Relaxed structures from a DFT study of interstitial H near the interface of Si3N4 on the polar faces of Al0.25Ga0.75N

They can include metastable forms and reference structures, such as a clean host or a free molecule. Learned potentials proposed many of the starting structures, and made any amorphous part.

A periodic cell (Al20Ga55H22N146Si50, charge -1), relaxed in r2SCAN:
293
Lattice="11.4786 0 0 -0.4415 11.4701 0 -0.3003 -0.2072 23.7841" pbc="T T T"
N 10.19 1.201 0.441
N 0.044 6.637 0.537
N 9.177 4.405 0.679
N 6.993 1.977 0.785
N 3.829 2.706 0.84
N 0.753 3.541 0.814
N 6.096 5.02 0.775
N 2.144 8.879 0.783
N 10.555 9.678 0.773
N 4.292 11.079 0.777
N 1.625 0.412 0.881
N 3.109 5.799 0.928
N 8.314 7.367 0.927
N 5.245 8.032 0.907
N 7.423 10.408 0.944
Al 9.213 10.952 1.25
Al 0.407 1.686 1.319
Ga 8.746 2.487 1.269
Ga 6.526 0.277 1.434
Ga 5.689 3.178 1.41
Ga 10.954 4.877 1.401
Ga 1.801 7.045 1.368
Ga 10.149 7.877 1.359
Al 0.85 10.173 1.354
Ga 3.326 0.883 1.46
Ga 2.58 4.097 1.458
Ga 7.844 5.569 1.456
Al 4.766 6.262 1.453
Ga 6.989 8.625 1.542
Ga 3.9 9.323 1.489
N 9.134 10.919 3.134
N 0.371 1.84 3.189
N 0.927 10.008 3.226
N 8.811 2.492 3.267
N 10.962 4.871 3.31
N 10.115 7.883 3.308
N 6.5 0.207 3.375
N 3.439 0.938 3.399
N 5.661 3.309 3.364
N 2.591 4.06 3.404
N 7.833 5.543 3.376
N 4.83 6.319 3.373
N 1.75 7.089 3.365
N 6.947 8.598 3.448
N 3.915 9.307 3.413
Ga 1.564 0.404 3.948
Ga 10.178 1.159 3.946
Ga 7.015 2.004 3.932
Ga 0.807 3.536 3.945
Ga 9.212 4.267 3.95
Al 3.05 5.819 3.929
Ga 10.584 9.778 3.944
Ga 7.44 10.431 3.944
Ga 3.89 2.729 3.986
Al 6.093 5.047 3.974
Ga -0.036 6.636 3.987
Ga 8.356 7.352 3.974
Al 5.224 8.069 4.011
Al 2.151 8.838 3.971
Ga 4.313 11.144 4.03
H -0.493 11.413 4.55
N 10.073 1.251 5.933
N 6.985 1.957 5.909
N 3.902 2.75 5.935
N 0.779 3.535 5.914
N 9.253 4.302 5.906
N 6.109 5.039 5.862
N 3.003 5.839 5.856
N -0.023 6.545 5.945
N 8.334 7.351 5.916
N 5.196 8.124 5.894
N 2.169 8.846 5.888
N 10.534 9.601 5.928
N 7.432 10.453 5.91
N 1.742 0.464 5.95
N 4.38 11.123 5.988
Al 6.558 0.207 6.522
Ga 8.755 2.506 6.521
Ga 5.67 3.256 6.53
Ga 2.569 4.042 6.517
Al 10.988 4.792 6.516
Ga 7.876 5.555 6.492
Ga 4.778 6.316 6.515
Al 1.723 7.093 6.486
Ga 10.114 7.848 6.541
Ga 6.985 8.644 6.495
Al 3.894 9.363 6.516
Ga 0.83 10.144 6.547
Ga 9.229 10.913 6.533
Ga 3.477 0.963 6.578
Ga 0.388 1.722 6.552
N 6.543 0.212 8.435
N 10.995 4.784 8.42
N 7.828 5.551 8.435
N 1.73 7.093 8.382
N 6.949 8.623 8.448
N 3.925 9.325 8.414
N 3.438 1.001 8.549
N 0.422 1.697 8.54
N 8.753 2.506 8.472
N 5.633 3.283 8.497
N 2.614 4.003 8.487
N 4.831 6.312 8.48
N 10.107 7.894 8.492
N 0.853 10.185 8.535
N 9.216 10.91 8.5
Ga 9.202 4.312 9.029
Al 6.111 5.03 9.048
Ga -0.034 6.594 9.027
Ga 8.315 7.355 9.015
Al 5.226 8.088 9.024
Ga 10.09 1.234 9.103
Ga 6.981 1.995 9.092
Al 3.903 2.756 9.107
Ga 0.845 3.511 9.129
Ga 3.024 5.811 9.085
Ga 2.157 8.854 9.11
Ga 7.434 10.405 9.078
Ga 4.318 11.13 9.065
Al 1.726 0.451 9.166
Ga 10.563 9.685 9.179
N 6.131 5.001 10.946
N 8.343 7.379 10.928
N 5.213 8.086 10.916
N 3.906 2.767 11.01
N 9.197 4.314 10.957
N 2.968 5.841 11.038
N -0.012 6.639 10.954
N 7.433 10.408 11.046
N 4.268 11.044 11.01
N 1.694 0.454 11.103
N 10.071 1.294 11.056
N 7.04 1.977 11.07
N 0.821 3.495 11.137
N 2.183 8.803 11.084
N 10.562 9.752 11.211
Ga 10.97 4.865 11.526
Ga 6.469 0.163 11.589
Al 8.788 2.577 11.576
Ga 5.674 3.23 11.631
Ga 7.862 5.62 11.582
Ga 4.786 6.272 11.552
Ga 10.101 7.899 11.598
Ga 6.985 8.596 11.561
Al 3.931 9.265 11.604
Ga 3.484 0.968 11.707
Al 0.355 1.706 11.651
Al 1.673 7.069 11.676
Ga 9.136 11.023 11.746
Ga 2.605 4.058 11.781
Ga 0.945 10.115 11.862
H 0.229 1.517 13.231
H 3.761 1.134 13.293
N 6.092 0 13.422
N 8.94 2.946 13.386
N 10.792 5.202 13.455
N 8.072 5.772 13.501
N 5.006 6.112 13.454
N 9.991 7.818 13.495
N 6.978 8.284 13.451
N 1.394 7.151 13.551
N 4.058 8.693 13.558
N 5.574 3.146 13.727
N 2.95 4.279 13.658
N 9.018 -0.001 13.805
N 1.576 9.832 13.817
H 6.546 3.393 13.947
H -0.017 4.536 13.872
Si 9.146 4.566 13.934
H 4.261 9.629 13.948
Si 8.394 7.417 14.005
Si 5.488 7.62 14.042
Si -0.215 6.843 14.115
Si 4.554 4.658 14.21
H 0.443 2.65 14.293
Si 2.382 8.345 14.316
Si 5.591 1.339 14.436
H 9.318 10.974 14.354
Si 6.954 11.186 14.486
Si 8.833 1.722 14.563
N 0.55 3.388 15.005
N 7.252 1.388 15.14
Si 2.171 3.901 15.119
Si 0.895 10.605 15.108
N 1.523 0.807 15.375
N 10.669 10.65 15.531
N 9.198 4.32 15.603
N 3.367 2.74 15.707
N 8.462 7.862 15.713
N 4.653 0.464 15.77
N 10.091 1.838 15.767
N 5.686 7.658 15.755
N 6.586 10.18 15.791
N 4.706 4.84 15.942
N -0.386 6.795 15.868
Si 10.613 3.458 16.026
N 2.804 8.048 16.007
Si -0.104 0.81 16.134
Si 3.02 1.18 16.143
H 9.042 5.116 16.207
N 1.947 5.256 16.246
Si 7.033 8.592 16.297
Si 9.803 7.588 16.749
Si 4.368 7.932 16.748
Si 4.537 3.349 16.837
N 1.282 10.025 16.751
Si 5.265 10.868 16.779
H 6.42 2.068 16.921
Si 0.496 5.755 17.005
Si 3.441 5.398 17.052
Si -0.369 10.203 17.153
N 4.241 9.578 17.386
N 11.069 4.212 17.465
Si 2.505 9.167 17.453
N 5.695 2.371 17.578
H 6.809 6.049 17.689
N 2.591 1.356 17.789
N 10.296 8.92 17.793
N -0.148 0.32 17.859
N 9.394 6.437 17.94
N 6.849 0.127 18.032
N 4.054 6.705 17.951
N 7.08 8.771 18.009
N 3.491 4.008 18.051
H 2.034 0.62 18.197
N 0.603 6.751 18.44
H 8.744 2.14 18.487
Si 7.924 5.995 18.648
Si 7.367 10.365 18.737
Si 2.668 2.738 18.792
Si 10.055 3.89 18.905
Si 5.911 1.285 19.011
N 9.637 2.209 18.969
N 8.349 4.431 19.194
Si 10.564 6.515 19.224
N 2.102 8.853 19.188
Si 10.358 0.69 19.277
N 8.974 10.676 19.357
Si 10.105 9.3 19.497
Si 6.498 8.13 19.577
Si 4.271 6.282 19.676
N 4.972 -0.056 19.805
N 1.292 3.034 19.814
Si 1.6 7.273 19.796
N 10.924 4.981 19.926
N 3.809 2.309 19.977
N 5.419 4.908 20.017
N 2.561 5.866 20.124
N 7.495 6.865 20.1
N 4.889 7.928 20.125
N 6.396 2.484 20.23
N 9.897 7.774 20.168
N 6.635 9.76 20.174
Si 7.107 4.05 20.299
N 2.137 0.325 20.36
N -0.033 9.896 20.449
Si 1.713 10.07 20.435
Si 1.119 4.66 20.464
Si 4.89 3.376 20.617
Si 3.769 0.748 20.652
Si 4.776 9.745 20.657
Si 1.122 1.603 20.906
N 10.983 0.943 20.989
H -0.392 10.711 20.963
Si 8.693 7.376 21.324
N 0.703 7.377 21.411
H 0.164 8.242 21.372
N 3.132 9.883 21.525
Si 7.259 10.104 21.775
N 8.359 0.294 21.997
N 7.347 4.325 22.035
N 0.774 4.843 22.171
N 9.545 6.034 22.213
N 8.204 8.753 22.163
N 4.068 0.946 22.327
N 4.507 3.647 22.273
N 5.521 10.156 22.255
H 7.561 0.83 22.362
Si 9.799 1.266 22.375
N 1.668 2.31 22.383
N 10.108 3.048 22.36
H 5.471 6.135 22.4
Si -0.163 6.252 22.509
Si 8.958 4.407 22.694
Si 5.765 4.747 22.81
Si 4.038 10.833 22.818
Si 3.419 2.412 22.907
Si 0.37 3.366 22.886
H 10.192 9.417 23.535
H 1.952 8.618 23.551
H 7.966 7.311 23.699
H 4.973 7.876 23.67
H 6.811 10.08 23.773

A periodic cell (Al20Ga55H22N146Si50, charge -1), relaxed in r2SCAN:
293
Lattice="11.4786 0 0 -0.4415 11.4701 0 -0.3003 -0.2072 23.7841" pbc="T T T"
N 10.344 1.171 0.314
N 0.034 6.634 0.546
N 6.911 2.008 0.707
N 9.174 4.374 0.681
N 3.809 2.719 0.836
N 0.751 3.529 0.829
N 6.082 5.032 0.78
N 4.311 11.07 0.773
N 8.302 7.337 0.936
N 5.224 8.022 0.924
N 2.114 8.893 0.852
N 10.526 9.709 0.865
N 1.676 0.398 0.962
N 3.092 5.8 0.961
N 7.431 10.319 0.955
Al 0.43 1.663 1.297
Ga 8.697 2.351 1.284
Ga 10.129 7.877 1.341
Al 9.169 11.055 1.338
Ga 6.602 0.271 1.385
Ga 3.388 0.883 1.443
Ga 5.663 3.191 1.395
Ga 10.93 4.853 1.401
Ga 1.781 7.045 1.38
Al 0.819 10.185 1.424
Ga 2.56 4.093 1.458
Ga 7.846 5.531 1.456
Al 4.754 6.26 1.462
Ga 3.898 9.331 1.494
Ga 6.974 8.582 1.57
H 8.634 0.803 1.913
N 0.342 1.741 3.242
N 8.783 2.574 3.333
N 10.967 4.842 3.318
N 10.108 7.822 3.307
N 0.868 10.064 3.337
N 9.261 10.875 3.306
N 6.541 0.203 3.359
N 3.497 0.951 3.394
N 5.655 3.32 3.362
N 2.566 4.047 3.411
N 7.821 5.553 3.383
N 4.82 6.321 3.386
N 1.74 7.109 3.383
N 3.903 9.317 3.425
N 6.945 8.6 3.476
Ga 1.677 0.441 3.898
Ga 10.073 1.229 3.929
Ga 7.002 2.015 3.934
Al 3.038 5.819 3.925
Ga 3.901 2.751 3.988
Ga 0.79 3.498 3.954
Ga 9.203 4.31 3.982
Al 6.088 5.052 3.979
Ga -0.027 6.598 3.993
Ga 8.336 7.34 3.985
Al 5.214 8.072 4.021
Al 2.145 8.853 3.999
Ga 10.562 9.622 3.955
Ga 7.47 10.43 3.968
Ga 4.362 11.143 4.024
N 1.695 0.457 5.888
N 10.1 1.224 5.902
N 6.984 1.955 5.916
N 3.896 2.749 5.936
N 0.773 3.536 5.921
N 9.258 4.313 5.937
N 6.109 5.04 5.869
N 3 5.838 5.857
N 8.341 7.358 5.928
N 5.192 8.124 5.904
N 2.172 8.848 5.906
N 10.551 9.636 5.914
N 7.422 10.452 5.933
N -0.023 6.552 5.953
N 4.375 11.126 5.987
Al 6.551 0.21 6.534
Ga 8.765 2.499 6.506
Ga 5.67 3.255 6.536
Ga 2.567 4.045 6.519
Al 10.99 4.799 6.532
Ga 7.874 5.56 6.509
Ga 4.775 6.315 6.519
Al 1.725 7.093 6.493
Ga 10.12 7.864 6.543
Ga 6.98 8.643 6.505
Al 3.898 9.365 6.524
Ga 9.217 10.91 6.536
Ga 3.455 0.959 6.554
Ga 0.385 1.731 6.554
Ga 0.841 10.143 6.552
N 6.539 0.214 8.443
N 11.001 4.788 8.431
N 7.827 5.554 8.447
N 1.731 7.095 8.387
N 3.927 9.329 8.418
N 3.426 1 8.527
N 0.423 1.698 8.534
N 8.761 2.501 8.459
N 5.633 3.284 8.499
N 2.614 4.004 8.487
N 4.83 6.314 8.483
N 10.111 7.905 8.488
N 6.949 8.623 8.455
N 0.855 10.191 8.531
N 9.217 10.912 8.498
Ga 9.204 4.31 9.028
Ga -0.032 6.6 9.033
Ga 8.318 7.359 9.02
Al 5.226 8.09 9.03
Ga 10.091 1.234 9.107
Ga 6.985 1.998 9.09
Al 3.901 2.754 9.102
Ga 0.847 3.513 9.135
Al 6.109 5.031 9.055
Ga 3.024 5.812 9.09
Ga 2.16 8.857 9.114
Ga 7.433 10.407 9.082
Ga 4.312 11.135 9.065
Al 1.723 0.453 9.171
Ga 10.565 9.692 9.187
N 6.132 5.002 10.95
N 8.348 7.382 10.93
N 5.215 8.089 10.919
N 3.906 2.764 11.005
N 9.199 4.315 10.955
N 2.969 5.842 11.04
N -0.011 6.643 10.956
N 7.435 10.412 11.048
N 4.266 11.05 11.009
N 1.692 0.456 11.1
N 10.073 1.297 11.056
N 7.043 1.982 11.066
N 0.823 3.495 11.139
N 2.185 8.806 11.084
N 10.564 9.756 11.212
Ga 10.971 4.867 11.528
Ga 6.469 0.169 11.589
Al 8.79 2.581 11.578
Ga 5.673 3.23 11.63
Ga 7.865 5.621 11.584
Ga 4.787 6.275 11.557
Ga 10.103 7.902 11.603
Ga 6.987 8.598 11.563
Al 3.933 9.269 11.607
Ga 3.48 0.969 11.714
Al 0.355 1.707 11.656
Al 1.675 7.071 11.679
Ga 2.608 4.058 11.784
Ga 9.136 11.027 11.754
Ga 0.948 10.118 11.868
H 0.227 1.512 13.234
H 3.728 1.128 13.292
N 6.098 0.015 13.422
N 8.945 2.951 13.384
N 10.796 5.205 13.455
N 8.077 5.775 13.501
N 5.011 6.118 13.454
N 9.996 7.821 13.497
N 6.984 8.288 13.451
N 1.398 7.155 13.551
N 4.063 8.699 13.557
N 5.58 3.149 13.727
N 2.957 4.285 13.657
N 9.026 0.002 13.803
N 1.583 9.835 13.812
H 6.553 3.4 13.94
H -0.013 4.539 13.875
Si 9.151 4.57 13.936
Si 8.399 7.421 14.008
Si 5.493 7.626 14.044
H 4.265 9.633 13.951
Si -0.21 6.846 14.118
Si 4.56 4.664 14.211
H 0.451 2.658 14.295
Si 2.388 8.348 14.317
Si 5.609 1.35 14.448
H 9.327 10.977 14.353
Si 6.961 11.19 14.485
Si 8.844 1.727 14.563
N 0.558 3.396 15.005
N 7.266 1.393 15.143
Si 2.178 3.909 15.121
Si 0.905 10.611 15.104
N 1.535 0.813 15.366
N 10.679 10.655 15.519
N 9.204 4.324 15.605
N 3.377 2.75 15.705
N 8.467 7.864 15.714
N 4.663 0.475 15.769
N 10.103 1.843 15.76
N 5.692 7.665 15.755
N 6.592 10.185 15.788
N 4.714 4.849 15.941
N -0.38 6.798 15.869
Si 10.621 3.464 16.03
N 2.811 8.052 16.006
Si -0.092 0.815 16.125
Si 3.028 1.189 16.14
H 9.046 5.118 16.211
N 1.954 5.264 16.246
Si 7.039 8.597 16.298
N 1.289 10.03 16.744
Si 4.546 3.358 16.837
Si 9.809 7.592 16.751
Si 4.375 7.939 16.75
Si 5.273 10.876 16.782
H 6.434 2.081 16.926
Si 0.503 5.761 17.008
Si 3.449 5.407 17.053
Si -0.364 10.208 17.144
N 4.246 9.587 17.381
N 11.078 4.221 17.467
Si 2.51 9.173 17.453
N 5.706 2.383 17.578
H 6.817 6.054 17.694
N -0.138 0.327 17.844
N 2.595 1.369 17.784
N 10.304 8.925 17.787
N 9.401 6.442 17.943
N 6.854 0.136 18.029
N 3.501 4.018 18.05
N 4.06 6.713 17.952
N 7.085 8.778 18.008
H 2.046 0.631 18.197
N 0.609 6.759 18.441
H 8.744 2.156 18.47
Si 7.93 6.003 18.655
Si 7.374 10.374 18.734
Si 2.681 2.748 18.792
N 9.641 2.218 18.944
Si 10.061 3.899 18.909
Si 5.915 1.294 19.013
N 8.357 4.441 19.203
Si 10.571 6.523 19.229
N 2.109 8.859 19.185
Si 10.365 0.703 19.257
N 8.984 10.685 19.338
Si 10.111 9.309 19.493
Si 6.507 8.141 19.579
Si 4.279 6.291 19.68
N 4.981 -0.049 19.804
N 1.31 3.049 19.815
Si 1.606 7.281 19.799
N 10.935 4.989 19.929
N 3.825 2.31 19.97
N 5.424 4.915 20.018
N 2.569 5.876 20.128
N 7.502 6.875 20.103
N 4.897 7.937 20.123
N 6.404 2.492 20.233
N 9.901 7.784 20.168
N 6.645 9.771 20.171
N 2.147 0.333 20.348
Si 7.113 4.06 20.306
N -0.025 9.903 20.442
Si 1.72 10.078 20.43
Si 1.129 4.668 20.475
Si 4.895 3.384 20.619
Si 3.777 0.75 20.652
Si 4.785 9.754 20.657
N 10.997 0.956 20.944
Si 1.129 1.611 20.891
H -0.384 10.727 20.946
Si 8.7 7.39 21.331
N 0.704 7.38 21.415
H 0.163 8.244 21.376
N 3.138 9.892 21.52
Si 7.268 10.132 21.774
N 8.373 0.313 21.971
N 7.344 4.335 22.04
H 7.566 0.885 22.248
N 0.782 4.844 22.185
N 9.545 6.041 22.217
N 8.21 8.772 22.162
N 5.528 10.167 22.247
N 4.064 0.95 22.329
N 10.115 3.064 22.333
N 4.497 3.658 22.27
Si 9.842 1.261 22.355
N 1.658 2.303 22.384
H 5.465 6.139 22.402
Si -0.166 6.251 22.512
Si 8.959 4.399 22.699
Si 5.762 4.751 22.814
Si 4.05 10.837 22.816
Si 3.411 2.417 22.902
Si 0.356 3.36 22.888
H 1.885 8.671 23.615
H 10.166 9.5 23.625
H 7.942 7.284 23.71
H 4.968 7.871 23.688
H 6.942 9.885 23.774

A periodic cell (Al20Ga55H22N146Si50, charge -1), relaxed in r2SCAN:
293
Lattice="11.4786 0 0 -0.4415 11.4701 0 -0.3003 -0.2072 23.7841" pbc="T T T"
H 7.3 10.315 0.024
N 10.233 1.207 0.479
N 0.032 6.643 0.534
N 9.152 4.41 0.673
N 1.625 0.304 0.81
N 7.031 1.964 0.787
N 3.945 2.713 0.789
N 0.669 3.587 0.791
N 6.088 5.026 0.756
N 10.544 9.66 0.829
N 4.297 11.081 0.779
N 8.293 7.363 0.921
N 5.228 8.018 0.919
N 2.131 8.838 0.85
N 3.08 5.707 1.01
N 7.477 10.417 1.012
Ga 8.784 2.479 1.24
Ga 10.128 7.85 1.333
Al 9.268 10.983 1.315
Ga 6.527 0.27 1.416
Ga 3.269 0.953 1.443
Al 0.576 1.708 1.387
Ga 5.726 3.176 1.383
Ga 10.922 4.889 1.39
Ga 7.822 5.566 1.442
Ga 1.798 6.989 1.38
Al 0.838 10.136 1.394
Ga 2.545 3.949 1.518
Al 4.737 6.234 1.458
Ga 6.975 8.627 1.537
Ga 3.893 9.333 1.489
H 2.074 2.286 2.036
N 9.217 10.922 3.239
N 0.312 1.716 3.322
N 8.783 2.507 3.261
N 10.959 4.835 3.312
N 10.097 7.83 3.297
N 0.856 10.066 3.32
N 6.526 0.195 3.372
N 3.494 0.924 3.408
N 5.659 3.311 3.354
N 7.819 5.537 3.37
N 4.826 6.322 3.384
N 1.728 7.107 3.386
N 3.895 9.306 3.422
N 2.58 4.08 3.492
N 6.943 8.603 3.45
Ga 1.677 0.438 3.928
Ga 6.991 2.005 3.922
Ga 9.2 4.275 3.948
Al 3.041 5.834 3.935
Ga 10.544 9.642 3.923
Ga 10.072 1.223 3.956
Ga 3.891 2.739 3.986
Ga 0.804 3.49 3.965
Al 6.081 5.043 3.974
Ga -0.035 6.594 3.991
Ga 8.326 7.332 3.971
Al 5.213 8.069 4.01
Al 2.132 8.85 3.991
Ga 7.451 10.423 3.961
Ga 4.344 11.128 4.03
N 1.688 0.451 5.908
N 10.081 1.216 5.917
N 6.982 1.95 5.905
N 3.895 2.739 5.942
N 0.764 3.535 5.934
N 9.246 4.293 5.907
N 6.102 5.035 5.864
N 2.998 5.851 5.872
N -0.036 6.551 5.95
N 8.33 7.352 5.914
N 5.189 8.124 5.896
N 2.159 8.849 5.902
N 10.531 9.644 5.884
N 7.417 10.446 5.923
N 4.369 11.118 5.994
Al 6.544 0.205 6.528
Ga 8.752 2.493 6.515
Ga 5.665 3.249 6.532
Ga 2.565 4.047 6.508
Al 10.977 4.794 6.523
Ga 7.869 5.55 6.494
Ga 4.772 6.315 6.519
Al 1.716 7.093 6.494
Ga 10.109 7.866 6.527
Ga 6.972 8.637 6.5
Al 3.89 9.359 6.522
Ga 0.826 10.138 6.549
Ga 9.204 10.905 6.544
Ga 3.451 0.954 6.56
Ga 0.375 1.73 6.557
N 6.534 0.211 8.438
N 10.986 4.787 8.424
N 7.822 5.55 8.435
N 1.72 7.094 8.387
N 6.941 8.621 8.45
N 3.917 9.323 8.417
N 3.418 0.995 8.531
N 0.412 1.695 8.537
N 8.751 2.499 8.462
N 5.628 3.28 8.497
N 2.607 4.003 8.483
N 4.826 6.312 8.483
N 10.101 7.907 8.475
N 0.841 10.186 8.529
N 9.207 10.908 8.501
Ga 9.194 4.309 9.029
Al 6.103 5.028 9.05
Ga -0.044 6.599 9.025
Ga 8.31 7.356 9.011
Al 5.218 8.086 9.028
Ga 10.082 1.231 9.108
Ga 6.976 1.994 9.092
Al 3.893 2.753 9.098
Ga 0.839 3.513 9.127
Ga 3.016 5.81 9.084
Ga 2.149 8.854 9.113
Ga 7.423 10.403 9.082
Ga 4.305 11.13 9.062
Al 1.714 0.45 9.168
Ga 10.555 9.688 9.188
N 6.125 5 10.946
N 8.339 7.379 10.923
N 5.207 8.087 10.916
N 3.898 2.763 11.002
N 9.189 4.313 10.955
N 2.96 5.841 11.035
N -0.021 6.642 10.95
N 7.427 10.409 11.047
N 4.259 11.047 11.006
N 1.684 0.453 11.098
N 10.063 1.294 11.056
N 7.035 1.979 11.067
N 0.813 3.494 11.133
N 2.176 8.805 11.083
N 10.554 9.753 11.211
Ga 10.963 4.866 11.524
Ga 6.461 0.165 11.588
Al 8.782 2.578 11.579
Ga 5.665 3.228 11.628
Ga 7.856 5.62 11.582
Ga 4.778 6.272 11.552
Ga 10.094 7.899 11.6
Ga 6.979 8.595 11.56
Al 3.924 9.267 11.605
Ga 3.473 0.967 11.708
Al 0.347 1.706 11.652
Al 1.666 7.07 11.674
Ga 2.599 4.057 11.778
Ga 9.127 11.024 11.755
Ga 0.939 10.116 11.868
H 0.221 1.512 13.23
H 3.73 1.128 13.288
N 6.089 0.009 13.42
N 8.938 2.949 13.385
N 6.975 8.285 13.448
N 10.788 5.205 13.452
N 8.069 5.774 13.499
N 5.002 6.115 13.451
N 1.389 7.154 13.546
N 9.986 7.821 13.494
N 4.053 8.697 13.554
N 5.57 3.146 13.723
N 2.947 4.281 13.652
N 9.017 0 13.803
N 1.567 9.834 13.814
H 6.542 3.396 13.939
H -0.022 4.538 13.871
Si 9.143 4.569 13.934
H 4.256 9.632 13.948
Si 8.39 7.42 14.006
Si 5.484 7.624 14.041
Si -0.219 6.846 14.114
Si 4.549 4.661 14.207
H 0.439 2.652 14.29
Si 2.377 8.347 14.314
Si 5.595 1.345 14.443
H 9.316 10.975 14.356
Si 6.951 11.189 14.483
Si 8.834 1.725 14.565
N 0.546 3.392 14.997
N 7.253 1.39 15.139
Si 2.166 3.904 15.114
Si 0.888 10.607 15.108
N 1.517 0.809 15.369
N 10.663 10.652 15.533
N 9.198 4.325 15.602
N 3.363 2.743 15.699
N 8.46 7.865 15.712
N 4.651 0.468 15.765
N 10.09 1.841 15.766
N 5.684 7.662 15.751
N 6.582 10.183 15.785
N 4.702 4.843 15.937
N -0.388 6.801 15.865
Si 10.613 3.462 16.025
N 2.8 8.052 16.002
Si -0.107 0.813 16.138
Si 3.015 1.182 16.137
H 9.042 5.119 16.209
N 1.943 5.262 16.237
Si 7.031 8.596 16.296
Si 9.802 7.594 16.749
Si 4.364 7.936 16.742
N 1.279 10.027 16.748
Si 4.53 3.352 16.831
Si 5.265 10.872 16.779
H 6.423 2.08 16.917
Si 3.436 5.402 17.047
Si 0.495 5.76 17.003
Si -0.371 10.207 17.156
N 4.239 9.582 17.377
N 11.073 4.215 17.462
Si 2.503 9.171 17.454
N 5.69 2.375 17.568
H 6.816 6.054 17.679
N 2.579 1.359 17.78
N 10.293 8.925 17.794
N -0.148 0.324 17.861
N 9.398 6.442 17.938
N 4.049 6.71 17.942
N 6.85 0.132 18.026
N 3.481 4.011 18.043
N 7.081 8.779 18.006
H 2.026 0.623 18.191
N 0.605 6.758 18.435
H 8.738 2.143 18.528
Si 7.926 5.999 18.643
Si 7.369 10.373 18.738
Si 2.666 2.736 18.788
Si 10.061 3.893 18.905
Si 5.902 1.289 19.004
N 9.648 2.213 18.975
N 8.356 4.435 19.186
Si 10.567 6.521 19.224
N 2.103 8.859 19.187
Si 10.366 0.695 19.29
N 8.977 10.683 19.36
Si 10.106 9.305 19.5
Si 6.501 8.136 19.573
Si 4.275 6.288 19.666
N 4.974 -0.065 19.794
N 1.305 3.034 19.827
Si 1.603 7.278 19.794
N 3.834 2.298 19.943
N 10.931 4.986 19.919
N 5.429 4.915 19.984
N 2.566 5.872 20.119
N 7.497 6.869 20.093
N 4.892 7.932 20.116
N 6.405 2.488 20.215
N 9.896 7.778 20.169
N 6.641 9.763 20.173
Si 7.114 4.053 20.288
N 2.142 0.331 20.36
N -0.03 9.899 20.448
Si 1.717 10.075 20.439
Si 1.126 4.663 20.464
Si 3.778 0.745 20.641
Si 4.897 3.386 20.584
Si 4.777 9.746 20.661
Si 1.131 1.604 20.927
N 10.993 0.94 21.003
H -0.389 10.713 20.969
Si 8.691 7.376 21.324
N 0.702 7.38 21.409
H 0.167 8.248 21.373
N 3.134 9.884 21.527
Si 7.255 10.101 21.779
N 8.371 0.281 22.025
N 7.34 4.336 22.022
N 4.505 3.673 22.227
N 0.77 4.847 22.162
N 9.541 6.033 22.209
N 8.197 8.747 22.172
N 4.087 0.952 22.306
N 10.086 3.043 22.345
N 5.524 10.155 22.256
H 7.574 0.822 22.382
Si 9.813 1.259 22.404
N 1.674 2.319 22.403
H 5.469 6.153 22.384
Si -0.168 6.252 22.503
Si 8.948 4.402 22.685
Si 5.759 4.761 22.789
Si 4.042 10.839 22.822
Si 3.453 2.428 22.887
Si 0.351 3.375 22.884
H 1.9 8.626 23.613
H 10.2 9.439 23.589
H 7.939 7.311 23.694
H 4.957 7.867 23.682
